crystal	case	method	remark	result
In-Ga-Zn oxide (amorphous, 1:1:2 metal atomic ratio)	In atom (neighbours O at 2.05, 2.09, 2.14 and 2.21 Å; nearest metal In at 3.06 Å; 2.27 Å from the defect) at an O vacancy (charge +1; the missing O was bonded to 2 In and 2 Zn; nearest metals Zn at 2.0 Å, In at 2.1 Å, In at 2.3 Å, Zn at 2.5 Å and In at 3.2 Å)	LAK on r2SCAN geometries	a learned potential made the glass; this form is never the stable one in HSE06	s-like net spin within the atom's PAW radius 0.021 electrons; α minus β p-electron population in the atom's PAW sphere 0.010 electrons; local d spin magnetization in the PAW sphere 0.004 electrons
low-density a-InGaZnO4 (ρ = 5.24 g/cm³)	O atom (neighbours Ga at 1.92 Å (which has 4 O), Zn at 1.98 Å (4 O), Zn at 2.04 Å (4 O), In at 2.24 Å (4 O); 3.11 Å from the defect) at an O vacancy (charge +1; the missing O was bonded to 1 In, 1 Ga and 1 Zn; nearest metals In at 2.3 Å, Zn at 2.6 Å, Zn at 2.8 Å, Ga at 2.9 Å and In at 3.1 Å)	DFT-r2SCAN	a learned potential made the glass; it may ionize in a larger cell; this form is never the stable one in HSE06	s-like net spin within the atom's PAW radius 0.013 electrons; α minus β p-electron population in the atom's PAW sphere 0.049 electrons
amorphous In-Ga oxide (In:Ga = 1:5)	H atom (neighbours Ga at 1.58 Å (which has 2 O); nearest O at 2.60 and 2.69 Å) at an O vacancy holding one H (charge 0; as H on metal; the missing O was bonded to 3 Ga; nearest metals Ga at 1.8 Å, Ga at 2.1 Å, Ga at 2.3 Å, Ga at 3.2 Å and Ga at 3.3 Å)	LAK on r2SCAN geometries	a learned potential made the glass; it may ionize in a larger cell; this form is never the stable one in HSE06	s-like net spin within the atom's PAW radius 0.020 electrons
amorphous In-Ga-Zn oxide (In:Ga:Zn = 3:1:1)	In atom (neighbours O at 2.05, 2.11, 2.21 and 2.27 Å; nearest metal Zn at 2.79 Å; 2.06 Å from the defect) with the most spin in its sphere at an O vacancy (charge +1; the missing O was bonded to 2 In and 2 Zn; nearest metals Zn at 1.7 Å, In at 2.1 Å, Zn at 2.3 Å, In at 2.4 Å and In at 3.8 Å)	HSE06 on r2SCAN geometries	a learned potential made the glass; it may ionize in a larger cell; this form is never the stable one in HSE06	s-like net spin within the atom's PAW radius 0.097 electrons; α minus β p-electron population in the atom's PAW sphere 0.057 electrons; local d spin magnetization in the PAW sphere 0.013 electrons
amorphous gallium-zinc oxide (1:1 Ga:Zn)	O atom (neighbours Ga at 1.90 Å (which has 4 O), Zn at 1.99 Å (4 O), Zn at 2.00 Å (4 O), Zn at 2.04 Å (3 O); 3.24 Å from the defect) at an O vacancy holding one H (charge 0; as H on metal; the missing O was bonded to 1 Ga and 2 Zn; nearest metals Ga at 1.6 Å, Zn at 1.7 Å, Zn at 2.3 Å, Ga at 3.2 Å and Ga at 3.4 Å)	DFT-r2SCAN	a learned potential made the glass; this form is never the stable one in HSE06	s-like net spin within the atom's PAW radius 0.003 electrons; α minus β p-electron population in the atom's PAW sphere 0.041 electrons
In-Ga-Zn oxide (amorphous, 2:1:3 metal atomic ratio)	O atom (neighbours Zn at 1.91 Å (which has 5 O), Zn at 2.01 Å (4 O), Zn at 2.04 Å (5 O), Zn at 2.09 Å (4 O); 2.38 Å from the defect) at interstitial H (charge 0; as H on metal; nearest metals Zn at 1.8 Å, Zn at 1.9 Å, Zn at 2.6 Å, Ga at 2.6 Å and Zn at 3.0 Å)	DFT-r2SCAN	a learned potential made the glass; the structure isn't a minimum in HSE06; this form is never the stable one in HSE06	s-like net spin within the atom's PAW radius 0.007 electrons; α minus β p-electron population in the atom's PAW sphere 0.093 electrons
amorphous In-Zn oxide (In:Zn = 1:5)	Zn atom (neighbours O at 1.91, 1.95 and 1.96 Å; H at 1.73 Å; nearest metal Zn at 2.97 Å; 1.73 Å from the defect) at interstitial H (charge 0; as H on metal; nearest metals Zn at 1.7 Å, Zn at 1.7 Å, Zn at 2.4 Å, Zn at 2.7 Å and Zn at 2.8 Å)	HSE06 on r2SCAN geometries	a learned potential made the glass; this form is never the stable one in HSE06	s-like net spin within the atom's PAW radius -0.007 electrons; α minus β p-electron population in the atom's PAW sphere 0.017 electrons; local d spin magnetization in the PAW sphere 0.046 electrons
In-Ga-Zn oxide (amorphous, 2:1:1 metal atomic ratio)	In atom (neighbours O at 2.07, 2.12, 2.12, 2.16 and 2.20 Å; nearest metal Zn at 3.04 Å; 4.13 Å from the defect) at interstitial H (charge 0; as H on metal; nearest metals Zn at 1.7 Å, In at 2.1 Å, Zn at 2.6 Å, In at 2.8 Å and In at 3.0 Å)	HSE06 on r2SCAN geometries	a learned potential made the glass; the structure isn't a minimum in HSE06; this form is never the stable one in HSE06	s-like net spin within the atom's PAW radius -0.002 electrons; α minus β p-electron population in the atom's PAW sphere -0.001 electrons; local d spin magnetization in the PAW sphere 0.001 electrons
amorphous gallium-zinc oxide (1:2 Ga:Zn)	O atom (neighbours Ga at 1.85 Å (which has 4 O), Zn at 1.89 Å (4 O), Zn at 1.93 Å (3 O); 3.22 Å from the defect) at an O vacancy holding one H (charge 0; as H on metal; the missing O was bonded to 1 Ga and 3 Zn; nearest metals Ga at 1.8 Å, Zn at 2.1 Å, Zn at 2.2 Å, Zn at 3.0 Å and Ga at 3.3 Å)	DFT-r2SCAN	a learned potential made the glass; this form is never the stable one in HSE06	s-like net spin within the atom's PAW radius 0.006 electrons; α minus β p-electron population in the atom's PAW sphere 0.048 electrons
In-Ga-Zn oxide (amorphous, 2:1:2 metal atomic ratio)	O atom (neighbours Zn at 1.88 Å (which has 4 O), Zn at 2.01 Å (4 O), In at 2.16 Å (4 O), In at 2.21 Å (5 O); 3.21 Å from the defect) at an O vacancy (charge +1; the missing O was bonded to 1 In, 1 Ga and 1 Zn; nearest metals In at 2.1 Å, Zn at 2.2 Å, Ga at 2.5 Å, Zn at 3.4 Å and Zn at 3.5 Å)	LAK on r2SCAN geometries	a learned potential made the glass; it may ionize in a larger cell; this form is never the stable one in HSE06	s-like net spin within the atom's PAW radius 0.008 electrons; α minus β p-electron population in the atom's PAW sphere 0.048 electrons
In-Ga-Zn oxide (amorphous, 10:1:1 metal atomic ratio)	O atom (neighbours Ga at 1.86 Å (which has 4 O), In at 2.08 Å (3 O), In at 2.10 Å (4 O); 3.23 Å from the defect) at an O vacancy holding one H (charge 0; as H on metal; the missing O was bonded to 3 In; nearest metals In at 2.1 Å, In at 2.1 Å, In at 3.1 Å, In at 3.7 Å and Ga at 3.7 Å)	DFT-r2SCAN	a learned potential made the glass; it may ionize in a larger cell; this form is never the stable one in HSE06	s-like net spin within the atom's PAW radius 0.008 electrons; α minus β p-electron population in the atom's PAW sphere 0.032 electrons
amorphous gallium-zinc oxide (2:1 Ga:Zn)	O atom (neighbours Ga at 1.83 Å (which has 3 O), Ga at 1.89 Å (4 O), Zn at 2.13 Å (4 O); 3.15 Å from the defect) at an O vacancy holding one H (charge 0; as H on metal; the missing O was bonded to 3 Ga; nearest metals Ga at 1.7 Å, Ga at 1.9 Å, Ga at 2.2 Å, Zn at 3.1 Å and Ga at 3.1 Å)	LAK on r2SCAN geometries	a learned potential made the glass; this form is never the stable one in HSE06	s-like net spin within the atom's PAW radius 0.004 electrons; α minus β p-electron population in the atom's PAW sphere 0.047 electrons